Computed values

compound, space group, method, result
LaAgAl3, I4mm, r²SCAN, density 5.16 g/cc; formation energy ΔEcp relative to the most competing phases -29 meV/atom; crystal binding energy relative to isolated atoms 3.98 eV per atom; Fermi-level density of states 0.26 per eV per atom
Th2Zn6Lu2O6S7, "P-4m2, no. 115", r²SCAN, density 6.08 g/cc; formation energy ΔEcp relative to the most competing phases 40 meV/atom; crystal binding energy relative to isolated atoms 5.21 eV per atom
Al6In6Ba3Si6O32F2, "P-1, no. 2", r²SCAN, density 4.29 g/cc; formation energy ΔEcp relative to the most competing phases 32 meV/atom; crystal binding energy relative to isolated atoms 5.85 eV per atom
TiHfC, "F-43m, no. 216", r²SCAN, density 8.78 g/cc; formation energy ΔEcp relative to the most competing phases 39 meV/atom; crystal binding energy relative to isolated atoms 6.95 eV per atom; Fermi-level density of states 0.34 per eV per atom